compound	space group	system	theory	theoretical min. direct gap [eV]
CsRbGe2Br6	Pm, no. 6	-	PBE0	4.766
tetragonal perovskite strontium zirconate	-	uniaxial [001] strain of -0.8%	DFT-PBEsol	3.671